Calculated properties

tetragonal MgPb$_{2}$ZnS$_{4}$ (I$\bar{4}$) (at p = 4 GPa) was studied in PBEsol (remark: doubtful: the cells may differ in a second way, such as a distortion that only some of them made, so their differences needn't come from the stated change), where its relative change in volume ΔV/V$_{0}$ equals -20.09 %.
rhombohedral Ge$_{5}$Si$_{2}$ (R3m) (at p = 3 GPa) was studied in r2SCAN, where its relative change in volume ΔV/V$_{0}$ equals -3.428 %.
rhombohedral Cr$_{3}$S$_{4}$ (R$\bar{3}$) (at p = 2 GPa) was studied in r2SCAN, where its relative change in volume ΔV/V$_{0}$ equals -2.314 %.
Li2AgF3 (P-3m1) (at 3 GPa) was studied in HSE06, where its relative change in volume ΔV/V$_{0}$ equals -3.853 %.
tetragonal SiH$_{8}$ (I$\bar{4}$m2) (at p = 1 GPa) was studied in HSE06+D3, where its relative change in volume ΔV/V$_{0}$ equals -16.74 %.
Within HSE06, trigonal Ga$_{2}$SiGeO$_{6}$ (P31m) (at p = 9 GPa) is found to have a relative change in volume ΔV/V$_{0}$ of -5.542 %.
tetragonal ScCr$_{4}$C$_{4}$ (I4/m) (at p = 6 GPa) was studied in r2SCAN, where its relative change in volume ΔV/V$_{0}$ equals -2.594 %.
Within r2SCAN, tetragonal Ba$_{2}$SrHf$_{3}$O$_{9}$ (P4/mmm) (at p = 3 GPa) is found to have a relative change in volume ΔV/V$_{0}$ of -1.620 %.
tetragonal BaYPdNiO$_{5}$ (P4mm) (at p = 2.5 GPa) was studied in r2SCAN, where its relative change in volume ΔV/V$_{0}$ equals -1.898 %.
Within r2SCAN, rhombohedral Hg$_{7}$Se$_{6}$Te (R3m) (at p = 1.5 GPa) is found to have a relative change in volume ΔV/V$_{0}$ of -2.860 %.
Pt5S8Se2 (P-3m1) (at 2 GPa) was studied in HSE06+D3, where its relative change in volume ΔV/V$_{0}$ equals -7.566 %.
tetragonal Bi$_{3}$S$_{3}$O$_{2}$ (I4/mmm) (at p = 2 GPa) was studied in HSE06+D3, where its relative change in volume ΔV/V$_{0}$ equals -2.655 %.
tetragonal Cs$_{3}$O$_{4}$F (I4/mmm) (at p = 2 GPa) was studied in r2SCAN, where its relative change in volume ΔV/V$_{0}$ equals -7.480 %.
hexagonal YRu$_{2}$Cd$_{3}$ (P6/mmm) (at p = 15 GPa) was studied in r2SCAN, where its relative change in volume ΔV/V$_{0}$ equals -9.785 %.
hexagonal TiSe$_{2}$ (P6$_{3}$mc) (at p = 2 GPa) was studied in r²SCAN+D3(BJ), where its relative change in volume ΔV/V$_{0}$ equals -4.957 %.
Within r2SCAN, rhombohedral Mo$_{5}$Al$_{2}$C$_{2}$N (R$\bar{3}$m) (at p = 5 GPa) is found to have a relative change in volume ΔV/V$_{0}$ of -2.131 %.